When triclinic BaAuO4 (P-1) is calculated with LAK (remark: doubtful: it includes the strain energy of another functional's geometry), the energy of formation is -1.17 eV/atom.
When Sc3InO6 (P-3m1) is calculated with HSE06 hybrid DFT, the energy of formation is -3.12 eV/atom.
We ran MACE-MPA-0 (machine-learned potential) on TaNb2Pd3 (P4/mmm) and found that its energy of formation is -0.32 eV/atom.
We ran HSE06 hybrid DFT on KCdIrH6 (F-43m) and found that its energy of formation is -0.20 eV/atom.
When cubic YPd2Ga (Fm-3m) is calculated with DFT-LDA, the energy of formation is -0.85 eV/atom.
When orthorhombic BeZn3Se3Te (Pmm2) is calculated with DFT (PBEsol), the energy of formation is -0.59 eV/atom.
We ran DFT (PBEsol) on Li7O2Cl3 (I4/mmm) and found that its energy of formation is -1.87 eV/atom.
We ran HSE06 hybrid DFT on rhombohedral TaNb3C3 (R3m) and found that its energy of formation is -0.70 eV/atom.
When monoclinic CdZn5STe2Se3 (Cm) is calculated with PET-OMAD-S (machine-learned potential), the energy of formation is -0.56 eV/atom.
We ran HSE06 hybrid DFT on In6PAs2Sb3 (P3m1) (remark: doubtful: it includes the strain energy of another functional's geometry) and found that its energy of formation is -0.25 eV/atom.
We ran revTPSS on tetragonal VGeP (P4/nmm) (remark: doubtful: it includes the strain energy of another functional's geometry) and found that its energy of formation is -0.40 eV/atom.
We ran vdW-DF3-opt1 on rhombohedral AgIrS2 (R-3m) and found that its energy of formation is -0.24 eV/atom.
We ran WC on orthorhombic ordered GeSe0.5Te0.5 (Pmm2) and found that its energy of formation is -0.16 eV/atom.
When monoclinic MoCr5 (C2/m) is calculated with HSE06 hybrid DFT, the energy of formation is 0.92 eV/atom.
We ran rVV10 on rhombohedral BiAsSeTe2 (R-3m) and found that its energy of formation is -0.15 eV/atom.
We ran HSE06 hybrid DFT on rhombohedral GaAl3PAs3 (R3m) (remark: doubtful: it includes the strain energy of another functional's geometry) and found that its energy of formation is -0.60 eV/atom.